Computed values

In2S2Se (space group I41md)
functional: GGA-PBEsol
Hill-averaged shear modulus GH: 10.60 GPa
Young's modulus E in the Hill approximation: 26.49 GPa
C11: 39.11 GPa
C12: 6.97 GPa
C13: 8.50 GPa